At the RPBE//r2SCAN+rVV10 level, the reaction HCl(g) → Cl(surface) + 1/2 H2(g) on GaN (10-10) surface, bare before adsorption, with 8.1 × 10¹⁴ Cl atoms/cm² adsorbed (lateral cell area of 0.99 nm²) (remark: not checked against measurements; a rebuilt layer, which a real surface needn't reach) shows a cumulative average reaction energy up to this coverage, starting from zero of -0.29 eV. At the DD-PBE0 on HSE06 geometries level, substitutional calcium on the gallium site complexed with substitutional iron on the gallium site in β-gallia in #12 (charge -1, spin 5/2, on the Ga site with 6 O at a mean 2.00 Å and the Ga site with 6 O at a mean 2.00 Å, about C1 symmetry, nucleus: Ga with 4 O at 1.80 to 1.86 Å, 3.33 Å from the atom with the most spin) (remark: the isotropic part lacks core polarization) shows a ⁶⁹Ga isotropic hyperfine coupling of 12.3 MHz and a b(⁶⁹Ga) (axial hf term, A∥ = a + 2b) of 1.17 MHz. According to transition-state theory with Eckart tunneling on ωB97M-V//ωB97X-D3(BJ), the gas-phase oxidative addition IrCl(CO)3 + CH3OH → IrH(CH3O)Cl(CO)3 (remark: this method missed its lab check on rates; may be far slower at low pressure) has a log10 rate constant (cm3 molecule-1 s-1, 100 °C, high-P limit) of -36.8, a log10 rate constant (cm3 molecule-1 s-1, 200 °C, high-P limit) of -32.1, a log10 rate constant (cm3 molecule-1 s-1, 300 °C, high-P limit) of -28.9 and a log10 rate constant (cm3 molecule-1 s-1, 400 °C, high-P limit) of -26.6. According to rev-vdW-DF2//r2SCAN+rVV10, the reaction Ga(CH3)3(g) → Ga(CH3)2* + CH3* (dissociative adsorption; Ga(CH3)2 goes to the N rest atom and CH3 to the In adatom) at an adatom and the nearest rest atom (bare In and bare N) on clean InN(000-1)-2×2 with In adatoms (1.30 nm² cell) (remark: r2SCAN+rVV10 missed its lab check on barriers) has an activation energy with respect to the adsorbed reactant of 0.01 eV, a ΔE_TS with reactants at infinite separation as reference of -1.80 eV and a reverse activation barrier E_a(rev) of 1.04 eV. At the rev-vdW-DF2 level, the reaction Pt(CH3)2(CO)2* → Pt(CH2)(CH3)(CO)2* + H* on Si-terminated PtSi(011) (axes b < a < c) precovered with 5.7 I per nm² (simulation cell of 1.58 nm² in the surface plane) (remark: this method missed its lab check on clean surfaces' barriers; the surface itself rearranges; it binds differently on the clean surface) shows a coverage-induced shift of the transition-state energy from its clean-surface value, both relative to the gas phase of 2.76 eV. At the r2SCAN on HSE06 geometries level, a vacancy of O next to a vacancy of Si in ZrSiO4 in I41/amd (charge -1, spin 1/2, about C1 symmetry, nucleus: O with 2 Zr at 2.07 to 2.15 Å and 1 O at 2.23 Å, with the most spin) (remark: this charge is never the stable one) shows a ¹⁷O C_Q of -14.2 MHz and a spin density integrated over the atom's Voronoi cell of 0.846 electrons. According to ωB97M-V/SMD//B3LYP-D4, Si–N bond cleavage in the silicon nitride cluster model Si(NH2)3-N(SiH3)2 by HF with H3PO4 in aqueous solution (with 3 extra water molecules treated explicitly, 1 mol L⁻¹ preassembled etchant, via an associative pathway) (remark: this method missed its lab check) has an electronic energy of INT3 (adduct) relative to the separated reactants of -253.8 kJ mol⁻¹, a ΔE_elec of TS4 (Si–F cleavage) vs. separated reactants of -133.4 kJ mol⁻¹, a ΔE_elec of adduct IM4 relative to the isolated reactants of -135.2 kJ mol⁻¹, an electronic energy of the fifth intermediate (adduct) relative to the separated reactants of -169.4 kJ mol⁻¹, an electronic energy of the sixth transition state relative to the separated reactants (H transfer) of -161.7 kJ/mol and an electronic energy of the sixth intermediate relative to the separated reactants (adduct) of -204.1 kJ/mol. According to r2SCAN+rVV10, the reaction 1/2 F2(g) → F(surface) on initially bare cubic TaN(100), after adsorbing 15.6 F per nm² (0.77 nm² cell) (remark: not checked against measurements; a rebuilt layer, which a real surface needn't reach; r2SCAN+rVV10's magnetism here may be an artefact; the slab may be too thin; the starting surface has a lower form) has a cumulative average reaction energy up to this coverage, starting from zero of -4.68 eV and a mean reaction energy between 10.4 nm⁻² and this coverage of -4.61 eV.